DFT results

With VASP (PBEsol with hybrid band edges), we obtain for 10^20.3 cm⁻³ Ga-doped germanium grown at a temperature of 850 °C (remark: in holes, at the solubility limit) a log10 of the doping limit per cm³ of 20.63.